DFT results

With r2SCAN meta-GGA, we obtain for an O atom (neighbours Ga at 1.88 Å (which has 4 O), In at 2.07 Å (5 O), In at 2.12 Å (5 O); 2.76 Å from the defect) at an O vacancy holding one H (charge +1; as H on metal; the missing O was bonded to 2 Ga and 1 Zn; nearest metals Zn at 2.0 Å, Ga at 2.5 Å, Ga at 3.3 Å, In at 3.6 Å and In at 3.7 Å) in amorphous InGaZnO4 of low density (4.75 g/cm³) (remark: such values missed their lab check; a learned potential made the glass; includes a lasting rearrangement of the glass) a ¹⁷O NMR quadrupolar coupling parameter C_Q of 5.46 MHz and a η (EFG) of 0.46.
Calculations on the reaction Hf(NMe2)4 → HfC8H24N4(H)* (in which the surface's O-H bond parts, with what it took from the surface in brackets; Hf(NMe2)4 = tetrakis(dimethylamido)hafnium) at a full inhibitor layer of hexanethiol (bound by HexSH + OH* → C6H13S* + H2O; 4.2 per nm²) on a-HfO$_2$ slab with 6.7 surface OH per nm² (at a gas pressure of 10 Pa, in a 1.19 nm² simulation cell) with transition-state theory on rev-vdW-DF2//r2SCAN+rVV10 (remark: not checked against measurements; one patch of a glass that a learned potential made; other bonds change too; with estimated vibrations) yield a log10 of the reverse rate constant in s⁻¹ at 250 °C of 0.2.